Computed values

DFT (PBE) run on CaGa2Se4 (#82) finished: CBM effective mass = 0.24 m_0